Simulation summary

| Formula | Symmetry | Case | Theory | Remark | Result |
|---|---|---|---|---|---|
| Ti2AlC | No. 194 | K on the Al site | optB86b-vdW on r2SCAN geometries | not checked against measurements | K impurity formation energy, referenced to bulk K and bulk Al 4.05 eV |
| zinc-blende GaP | - | Ga-site vacancy adjacent to a H interstitial, charge -2, atom: Ga with 4 P at 2.31 to 2.39 Å, 3.8 Å from the defect | r²SCAN | - | net Bader charge on Ga in the ground state 0.77 e; Ga Bader charge variation ΔQ with respect to the perfect lattice -0.03 e |
| Ru-on-Co substitutional defect at the Σ9 (221)/[1-10] symmetric tilt GB in CoSi2 (fluorite structure) | - | 1 solute atom per 1.27 nm² | PBEsol | not checked against measurements; the fracture surfaces are metastable | Rice-Wang change in work of separation per solute atom, solute left in its as-cleaved position (negative if embrittling) 0.25 eV |
| a-InGaZnO (In:Ga:Zn = 3:1:1) | - | O atom (bonded to 2 In, 1 Ga and 1 Zn; 3.95 Å from the defect) at an O vacancy (charge 0; the missing O was bonded to 2 In and 1 Ga; nearest metals In at 1.6 Å, Ga at 1.7 Å, In at 2.2 Å, In at 3.1 Å and Zn at 3.5 Å) | r²SCAN | such values missed their lab check; a learned potential made the glass; the sign means little, as η is near 1 | C_Q (e²qQ/h) of ¹⁷O 2.06 MHz; electric field gradient asymmetry parameter 0.93 |
| Ge(111):H with one H on every atop site | - | loss peak (mostly the Ge-H stretch of GeH bonded to three Ge) in the infrared difference spectrum (after less before, reacting groups only, field normal to the surface, 20 cm-1 line width) of the step Ge-H* + Hf(NMe2)4 → Ge-Hf(NMe2)3* + HNMe2, slab model with a cell area of 1.2 nm² | r2SCAN+rVV10 | the product may have lower forms | vibrational frequency in the harmonic approximation 2047 cm^-1 |
| amorphous Ga2O3 | - | O atom (bonded to 3 Ga; 2.45 Å from the defect) (the lower in coupling of 2 such) at an O vacancy holding one H (charge -1; as H on metal; the missing O was bonded to 3 Ga; nearest metals Ga at 1.7 Å, Ga at 1.9 Å, Ga at 2.1 Å, Ga at 3.1 Å and Ga at 3.3 Å) | HSE06 on r2SCAN geometries | such values missed their lab check; a learned potential made the glass; metals trap two of the electrons; includes a lasting rearrangement of the glass | C_Q (e²qQ/h) of ¹⁷O 5.41 MHz |
| amorphous gallium-zinc oxide (5:1 Ga:Zn) | - | Ga atom (bonded to 4 O at 1.80 to 1.88 Å) (the higher in coupling of 2 such), quenched, defect-free, sample ID 7 | r²SCAN | such values missed their lab check; a learned potential made the glass | ⁷¹Ga quadrupole coupling constant (C_Q) 13.5 MHz; electric field gradient asymmetry parameter 0.42 |
| a-TiSi2O6 | - | reaction Si-O + NH3 → Si-NH2 + H-O of one molecule with one Si-O bond, for cleavage of one 1.61 Å bond chosen for its low final-state energy, with attack on Si bound to 4 O and the leaving O bridging 1 Si and 1 Ti at 159° | r2SCAN+rVV10 | a learned potential made the glass; other bonds change too; the highest of 3 saddles; rough, as the saddle's unstable mode wasn't resolved; includes a lasting rearrangement of the glass | zero-point energy correction to the transition-state energy relative to the free gas and the empty glass 0.03 eV |
| gaseous GeH3(hmds)⁻ | - | doublet, anion of: (bis(trimethylsilyl)amino)germane | ωB97X-D3(BJ) | the ion is at best metastable | widest angle at germanium between Ge–H and Ge–N bonds 159 ° |
| interstitial O near the interface of SiO2 on 4H-SiC(11-20) | - | 7.4 Å into the 4H-SiC from interface 2, bonded to 1 C + 1 Si at charge 0, bonded to 4 Si at charge -2 | HSE06 | one site in one model | M_tot (spin) for charge state -2 0.00 μ_B; shortest bond distance from the O atom, to a neighbouring Si, charge state -2 1.766 angstrom; IAO charge of the O atom, charge state -2 -0.90 e |
| isolated HfO2(101) slab of 6 cation layers cleaved from the bulk polar orthorhombic Pmn21 phase | - | Miller indices on a 3.4 × 5.1 × 3.8 Å lattice, 1 H2O per 26 Å² cell on each face, face names set by the polarization of the unrelaxed cut | HSE06 on r2SCAN+rVV10 geometries | not checked against measurements; the film left that phase as it relaxed, and what it became depends on the search; sensitive to the arrangement of H; the k-mesh can miss a band edge | ionization energy at the positive polar face 7.44 eV; IP on the negative side of the polarization 7.78 eV; electron affinity of the positive polar surface 1.52 eV; EA (negative polar face) 1.86 eV; calculated VBM–CBM gap (counting any surface states) 5.9 eV |
| Ti2CN | No. 141 | B at a vacancy trap on the Ti sublattice, boron with 1 N and 2 C in its coordination shell | r²SCAN | - | energy quantum of the softest of the three localised boron vibrations with the host held fixed 73 meV; B vibrational energy ħω (middle of three modes, frozen host lattice) 87 meV; vibrational quantum hν of B in a rigid host (stiffest of three modes) 91 meV |